monoclinic ZrO2 in P21/c, Mg on Zr's site next to Ta on Zr's site, charge 0, spin 1/2, about C1 symmetry, nucleus: Zr with 7 O at 2.06 to 2.26 Å, 2.26 Å from the atom with the most spin by DD-PBE0 on HSE06 geometries (remark: this charge is never the stable one) => ⁹¹Zr quadrupole coupling constant C_Q -30.0 MHz, ∫(ρ↑ − ρ↓) dV over the atom's Voronoi cell -0.013 electrons